First-principles data

formula & case & theory & remark & E$_{form}$ [eV] \\
\hline
zincblende HfC & neutral interstitial Hf (Hf$_{i}$), 32-atom cell, Hf-rich & vdW-DF-cx & doubtful: it includes the strain energy of another functional's geometry & 2.7 \\